Calculated properties

the reaction SiH2Cl2* → SiH2Cl* + Cl* on Si-terminated CoSi2(111) precovered with 1.3 iPr-amd per nm², 1.49 nm² cell, iPr-amd: N,N'-diisopropylacetamidinate by harmonic transition-state theory on RPBE//rev-vdW-DF2 (remark: the reactant is unbound in this method, so this means little) => log10 of the forward rate constant in s⁻¹ at 200 °C -8.5, log10 of the forward rate constant in s⁻¹ at 300 °C -5.0, log10 of the forward rate constant in s⁻¹ at 400 °C -2.5
Mo in place of one Si atom 5.0 Å below the Si/Ti-terminated TiSi(210) surface, axes b < c < a by RPBE on rescaled rev-vdW-DF2 geometries (remark: the same calculation in rev-vdW-DF2 missed its lab check on pure metals) => Mo-for-Si substitution energy vs. solid molybdenum and silicon 2.72 eV
ordered Hf0.5Zr0.5O2 [No. 7], nearest-neighbor La_Zr–W_Hf pair, polar orthorhombic phase, Hf and Zr in alternate (001) planes, charge 0, spin 1/2, about C1 symmetry, nucleus: Zr with 7 O at 2.03 to 2.26 Å, 3.46 Å from the atom with the most spin by DD-PBE0 on HSE06 geometries (remark: hardly checked against measurements for such a metal; the isotropic part lacks core polarization) => b(⁹¹Zr) (axial hf coupling, A∥ = a + 2b) -0.67 MHz
tetragonal SrTiO3, point defect V_Ti, M_tot = 1 μ_B at q = -3, M_tot = 0 μ_B at q = -4 by HISS (remark: one charge is never the lowest (negative U); depends on the cell's size; may include a distortion of the host itself; from an extrapolated curve; such barriers missed their lab check, and real ones can be far lower) => Marcus-theory energy barrier to electron capture, initial charge -3 0.22 eV, E_b,p (classical, CC diagram, q = -4 before capture) 0.08 eV, activation barrier for capture of a hole at charge -4, Marcus model 0.08 eV